{"compound": "LiMg3Pb2", "space_group": "#224", "method": "DFT-PBEsol", "electrical resistivity of a square nanowire 8 nm wide at 300 K (with SOC) [μΩ·cm]": 72.2}